Simulation summary

Q: What does PET-OMat-S (machine-learned potential) give for the neutral Ge_i defect in ordered Sn0.125Si0.375Ge0.5 (I-42m, #121) (32-atom cell, from the pure elements)?
A: The E_f is 3.08 eV.

Task: estimate the DFT (PBE) result for the (11-20) surface plane of AuLaO2 (R-3m, #166) (5.8 Å film).
Answer: surface formation energy 0.70 J m⁻²

Q: What does DFT (PBEsol) give for the neutral V_O defect (site 2 of 2) in tin(IV) oxide (Pbca, #61) (48-atom cell, Sn-rich)?
A: The E_f is 1.26 eV.

Q: What does DFT (PBEsol) give for the Si_Al defect in a sheet of AlBP2 (1 in 8)?
A: The theoretical maximum bandgap in the neighbourhood of the Fermi energy is 1.338 eV and the theoretical occupied-unoccupied gap is 0.068 eV.

Task: estimate the DFT (r2SCAN) result for the neutral V_B defect in titanium monoboride (Pnma, #62) (32-atom cell).
Answer: density of electronic states g(E) within roughly 0.4 eV on either side of the Fermi level 0.539 states/eV per atom

Q: What does hybrid DFT (HSE06) give for a sheet of Hf4S3TeSe4?
A: The electron affinity is 4.80 eV.

Q: What does RPBE give for zincblende germanium carbide (F-43m, #216)?
A: The volume per atom is 12.7 Å³ per atom.

Q: What does DFT (PBEsol) give for the (110) surface of Rb4HCl3 (P4/mmm) (16.2 Å film)?
A: The surface formation energy is 0.10 J m⁻².